Calculated properties

r²SCAN run on Sr2HfS4 in Pbam finished: harmonic mean of the directional hole effective masses = 0.643 m_e
r²SCAN run on SrCaNI in P-3m1 (remark: without LO-TO splitting) finished: highest Γ-point phonon frequency = 442 1/cm
r²SCAN+SOC run on NbWB2 in Pmc21 finished: density of states within about 0.2 eV of the Fermi energy = 0.348 states/eV per atom
SevenNet-l3i5 (machine-learned potential) run on FeIr4 in R-3m finished: K_0 = 269 GPa
LDA run on ZrV2GaN in Cmcm (remark: doubtful: it includes the strain energy of another functional's geometry) finished: ΔH_f = -0.91 eV atom⁻¹
LDA+SOC run on tantalum monoxide (TaO) in R-3m finished: density of states within about 0.2 eV of the Fermi energy = 0.414 states/eV per atom, Fermi-surface average of v_F = 7.746 10⁵ m/s
r²SCAN run on molybdenum monoarsenide (MoAs) in P-6m2, uniaxial ε_[0001] = -3%, ε_⊥ = 0 finished: basal-plane ρ_e-ph at 300 K = 14.39 μΩ-cm, ρ_c (phonon-limited, 300 K) = 10.58 μΩ-cm, electron-phonon coupling strength λ = 0.244, electron mean free path λ (300 K) = 9.723 nm
HSE run on KLiCu2Br4 in I222, under uniaxial strain of -1% in the [010] direction finished: longest Cu bond length in the first coordination shell = 2.696 Å
r²SCAN run on SrIn2I4 in C2/m, at 4 GPa (remark: without LO-TO splitting) finished: highest Γ-point phonon frequency = 149 1/cm
BEEF-vdW run on YTiBr2Cl4 in P1 (remark: doubtful) finished: effective mass of electrons = 4.84 m_e
rVV10 run on ZrTiSe4 in P2/m, -1.5% equibiaxial strain in (100) finished: cell parameter a = 6.169 Å, b-axis length = 3.652 Å, c lattice constant = 6.329 Å, calculated density = 5.299 g/cc, ⟨d_NN⟩ = 2.616 Å, shortest Zr–X distance (X in the first shell) = 2.689 Å
SevenNet-0 (machine-learned potential) run on Co2B in C2/m (remark: without LO-TO splitting) finished: highest Γ-point phonon frequency = 701 1/cm